Simulation summary

formula & case & method & remark & Mo 3d5/2 binding energy (referenced to the Fermi level, calibrated to one measured line) [eV] & Mo 3d5/2 chemical shift referenced to the substrate's own Mo 3d5/2 line [eV] \\
\hline
pristine molybdenum (110) substrate & surface Mo atom (bonded to 10 Mo, and to 2 C of the adsorbate; 0.1 Å above the adsorbate-free surface's top heavy atom; one of 2 alike) beside intact adsorbed hexafluoroacetylacetone (enol), surface coverage 0.89 nm⁻² & RPBE ΔSCF on r2SCAN+rVV10 geometries & its lab check passed, but had no case like this & 227.64 & -0.25 \\